formula	symmetry	system	functional	remark	apparent activation energy for diffusion by the Os vacancy mechanism at 300 °C, including vacancy formation and migration [eV]	apparent activation energy for diffusion by the Si vacancy mechanism at 300 °C, including vacancy formation and migration [eV]	Q_eff (300 °C, Si antisite-vacancy pair, formation + migration) [eV]	apparent activation energy for interstitial-mediated diffusion at 300 °C, Si interstitial, formation plus migration [eV]
OsSi	Pm-3m	0.2 at.% excess Si	RPBE + dilute-defect thermodynamics	the same calculation in r2SCAN missed its lab check on diffusion in compounds	4.17	3.81	3.20	5.14